DFT results

Formula & Symmetry & System & Theory & Remark & Result \\
\hline
m-HfO2 & - & Ti–N complex (Ti_Hf–N_i), M_tot = 1 μ_B at q = 0, M_tot = 0 μ_B at q = -1 & r²SCAN & one charge is never the lowest (negative U); such values missed their lab check & Franck–Condon shift dFC in charge state 0, from the geometry of charge state -1 1.30 eV; mean number of phonons emitted (Huang–Rhys factor) on relaxing in charge state 0 from the charge -1 geometry 39; effective phonon energy ħΩ in charge state 0, along the 0/-1 configuration coordinate 28 meV; Franck–Condon shift dFC in charge state -1, from the geometry of charge state 0 1.46 eV; mean number of phonons emitted (Huang–Rhys factor) on relaxing in charge state -1 from the charge 0 geometry 37; effective phonon energy ħΩ in charge state -1, along the 0/-1 configuration coordinate 35 meV \\
wurtzite AlN & P63mc & As on N's site, net spin 2 μB at charge +2 and 1 μB at charge +1 & DD-r²SCAN & the spin is unsure; such values missed their lab check & Franck–Condon shift dFC in charge state +2, from the geometry of charge state +1 0.67 eV; mean number of phonons emitted (Huang–Rhys factor) on relaxing in charge state +2 from the charge +1 geometry 13; effective phonon energy ħΩ in charge state +2, along the +2/+1 configuration coordinate 41 meV; Franck–Condon shift dFC in charge state +1, from the geometry of charge state +2 0.75 eV; mean number of phonons emitted (Huang–Rhys factor) on relaxing in charge state +1 from the charge +2 geometry 14; effective phonon energy ħΩ in charge state +1, along the +2/+1 configuration coordinate 44 meV \\
4H-SiC & P63mc & Cl on C's site next to interstitial H, on the hexagonal site of C, net spin 0 μB at charge 0 and 1 μB at charge -1 & HISS & a lower electronic state was found; depends on the cell's size; such values missed their lab check & Franck–Condon shift dFC in charge state 0, from the geometry of charge state -1 0.76 eV; mean number of phonons emitted (Huang–Rhys factor) on relaxing in charge state 0 from the charge -1 geometry 13; effective phonon energy ħΩ in charge state 0, along the 0/-1 configuration coordinate 54 meV; Franck–Condon shift dFC in charge state -1, from the geometry of charge state 0 0.60 eV; mean number of phonons emitted (Huang–Rhys factor) on relaxing in charge state -1 from the charge 0 geometry 11; effective phonon energy ħΩ in charge state -1, along the 0/-1 configuration coordinate 49 meV \\
diamond cubic Si & Fd-3m & B–Ga complex (B_Si–Ga_Si), M_tot = 0 μ_B at q = 0, M_tot = 1 μ_B at q = -1 & HISS & the spin is unsure; such values missed their lab check & Franck–Condon shift dFC in charge state 0, from the geometry of charge state -1 0.37 eV; mean number of phonons emitted (Huang–Rhys factor) on relaxing in charge state 0 from the charge -1 geometry 24; effective phonon energy ħΩ in charge state 0, along the 0/-1 configuration coordinate 16 meV; Franck–Condon shift dFC in charge state -1, from the geometry of charge state 0 0.44 eV; mean number of phonons emitted (Huang–Rhys factor) on relaxing in charge state -1 from the charge 0 geometry 24; effective phonon energy ħΩ in charge state -1, along the 0/-1 configuration coordinate 18 meV \\
zincblende GaAs & - & O–H complex (O_As–H_i), M_tot = 0 μ_B at q = +2, M_tot = 1 μ_B at q = +1 & r²SCAN & one charge is never the lowest (negative U); such values missed their lab check & Franck–Condon shift dFC in charge state +2, from the geometry of charge state +1 0.47 eV; Franck–Condon shift dFC in charge state +1, from the geometry of charge state +2 0.51 eV \\
β-Si3N4 & P63/m & P on Si's site next to interstitial O, net spin 1 μB at charge -2 and 0 μB at charge -3, in a metastable form at charge -3 & DD-r²SCAN & one charge is never the lowest (negative U); such values missed their lab check & Franck–Condon shift dFC in charge state -2, from the geometry of charge state -3 2.01 eV; Franck–Condon shift dFC in charge state -3, from the geometry of charge state -2 2.23 eV \\
HfZrO4 (hafnium zirconium oxide) & Pc & N interstitial, spin magnetic moments of 0 and 1 μB in charge states +5 and +4, respectively, metastable in charge state +4 & HISS & one charge is never the lowest (negative U); an unsure charge correction; a lower structure may be missing; such values missed their lab check & Franck–Condon shift dFC in charge state +5, from the geometry of charge state +4 2.04 eV; Franck–Condon shift dFC in charge state +4, from the geometry of charge state +5 4.41 eV \\
alpha-quartz SiO2 & P3221 & Zr–O complex (Zr_Si–O_i), M_tot = 1 μ_B at q = +1, M_tot = 0 μ_B at q = 0 & DD-r²SCAN & it has rearranged away from the named sites; such values missed their lab check & Franck–Condon shift dFC in charge state +1, from the geometry of charge state 0 2.14 eV; Franck–Condon shift dFC in charge state 0, from the geometry of charge state +1 3.16 eV \\
rutile TiO2 & P42/mnm & interstitial H, net spin 0 μB at charge +1 and 1 μB at charge 0 & HISS & depends on the cell's size; from an extrapolated curve; such values missed their lab check & Franck–Condon shift dFC in charge state 0, from the geometry of charge state +1 1.20 eV; mean number of phonons emitted (Huang–Rhys factor) on relaxing in charge state 0 from the charge +1 geometry 22 \\
α-Al2O3 & - & Y–vacancy complex (Y_Al–v_O), M_tot = 0 μ_B at q = 0, M_tot = 1 μ_B at q = -1 & HISS & such values missed their lab check & Franck–Condon shift dFC in charge state 0, from the geometry of charge state -1 1.31 eV; mean number of phonons emitted (Huang–Rhys factor) on relaxing in charge state 0 from the charge -1 geometry 23; effective phonon energy ħΩ in charge state 0, along the 0/-1 configuration coordinate 47 meV; Franck–Condon shift dFC in charge state -1, from the geometry of charge state 0 1.35 eV; mean number of phonons emitted (Huang–Rhys factor) on relaxing in charge state -1 from the charge 0 geometry 24; effective phonon energy ħΩ in charge state -1, along the 0/-1 configuration coordinate 48 meV \\
monoclinic Ga2O3 & - & Ca–vacancy complex (Ca_Ga–v_Ga), at Ga sites with 4 O neighbors (average 1.84 Å) and 4 O neighbors (average 1.84 Å), spin moment 4 μB in the +2 charge state and 3 μB in the +1 charge state, with the +1 charge state in a metastable structure & HISS & it has rearranged away from the named sites; one charge is never the lowest (negative U); the same atoms are lower as another defect; the spin is unsure; such values missed their lab check & Franck–Condon shift dFC in charge state +2, from the geometry of charge state +1 1.44 eV; mean number of phonons emitted (Huang–Rhys factor) on relaxing in charge state +2 from the charge +1 geometry 36; effective phonon energy ħΩ in charge state +2, along the +2/+1 configuration coordinate 35 meV; Franck–Condon shift dFC in charge state +1, from the geometry of charge state +2 1.50 eV; mean number of phonons emitted (Huang–Rhys factor) on relaxing in charge state +1 from the charge +2 geometry 34; effective phonon energy ħΩ in charge state +1, along the +2/+1 configuration coordinate 39 meV \\
MgO (magnesium oxide) & Fm-3m & N replacing O, M_tot = 1 μ_B at q = +2, M_tot = 2 μ_B at q = +1 & r²SCAN & one charge is never the lowest (negative U); a lower electronic state was found; one charge would lose its carrier to a band; such values missed their lab check & Franck–Condon shift dFC in charge state +1, from the geometry of charge state +2 5.58 eV \\